Computed values

Q: What does r2SCAN+rVV10 give for LiRaLaCl₆ (P3, #143)?
A: The density is 4.20 g/cm³, the energy above competing phases is 53 meV/atom and the cohesive energy is 4.40 eV/atom.

Task: estimate the an independent-particle absorption spectrum (r2SCAN+rVV10, shifted to G0W0's gap) result for TaNbTe₂I₂ (Cm, #8) (gap: G0W0, wavelength: 1064, thickness: 500) (remark: on G0W0's gap).
Answer: absorption coefficient at 1064 nm 4.04 per μm, refractive index at 1064 nm 2.81 and birefringence at 1064 nm 0.451

Task: estimate the DFT-r2SCAN result for K₂AuBi (Cmcm, #63).
Answer: electronic permittivity by r2SCAN 8.10

Task: estimate the DFT-PBEsol result for YIr₃C (Pm3̄m, #221).
Answer: density 15.60 g/cm³ and states at Fermi level 0.41 per eV per atom

Task: estimate the DFT-r2SCAN result for La₂IrGe₂ (C2/m, #12).
Answer: formation energy -0.89 eV per atom

Task: estimate the DFT-r2SCAN result for Nb3V4Pd (Im-3m) (wavelength: 633, thickness: 10).
Answer: mean absorption of a small sphere in water from 700 to 1350 nm 2.6 μm² per μm³ and mean ε2 of the transitions between bands from 800 to 2500 nm 78.8

Task: estimate the r2SCAN with spin-orbit coupling result for AgBiHgI6 (C2).
Answer: band gap with spin-orbit coupling in r2SCAN 1.06 eV

Task: estimate the DFT-PBEsol result for NaRuAs (P4/nmm, #129).
Answer: phonon-limited resistivity at 300 K along the best direction 15.94 μΩ cm, ratio of the highest to the lowest resistivity by direction 26.80, phonon-limited resistivity at 77 K by Ziman's formula 3.61 μΩ cm, rise of the phonon-limited resistivity with temperature at 300 K 0.36 % per K, Drude lifetime of the electrons at 300 K 25.9 fs and plasma energy in PBEsol 2.83 eV

Task: estimate the r2SCAN, of the electrons alone result for Na2Ba2UO2S4 (P-1).
Answer: birefringence 0.306 and refractive index 2.185

Task: estimate the the Bethe-Salpeter equation (on r2SCAN's bands) result for K₂O (Pnma, #62).
Answer: binding energy of the lowest singlet exciton by the Bethe-Salpeter equation 0.587 eV, height of the first bright exciton above the lowest singlet 207 meV, total oscillator strength of the first bright exciton 0.94 per nm³ and best-polarised oscillator strength of the first bright exciton 2.8 per nm³

Task: estimate the anisotropic Eliashberg theory in r2SCAN result for TiReTc2 (Fm-3m).
Answer: superconducting temperature by anisotropic Eliashberg theory in r2SCAN 8.4 K

Q: What does DFT-r2SCAN give for Zr₂SnH (I4/mcm, #140)?
A: The formation energy is -0.63 eV per atom.